Calculated properties

compound, space group, case, method, result
orthorhombic NiCa2(010), "Pnma, no. 62", 3.9 Å slab, r²SCAN, density of electronic states g(E) within roughly 0.2 eV on either side of the Fermi level 0.812 states/eV per atom
cubic silver astatide(110), "F-43m, no. 216", 9.4 Å slab, HISS, EA 3.84 eV
monoclinic Ga5N2P2Sb, "Cm, no. 8", "neutral vacant P site (site 2 of 2), simulation box of 30 atoms", GGA-PBEsol, density of electronic states g(E) within roughly 0.4 eV on either side of the Fermi level 0.200 states/eV per atom
orthorhombic CoV5, "Cmmm, no. 65", "neutral C in an interstitial position, simulation box of 36 atoms", HSE, density of electronic states g(E) within roughly 0.4 eV on either side of the Fermi level 0.654 states/eV per atom